Task: estimate the r2SCAN+rVV10 result for antiperovskite Mg3AsN (space group Pm-3m).
Answer: modulus of rigidity (G) 82 GPa and modulus of elasticity in tension 192 GPa